Ti4WIr3 (I4/mmm, No. 139)
functional: r²SCAN
volume: 15.0 Å³/atom

ordered Sc0.75In0.25N (Pmmm, No. 47), +1.2% biaxial strain in the (010) plane
functional: r²SCAN
volume: 12.0 Å³/atom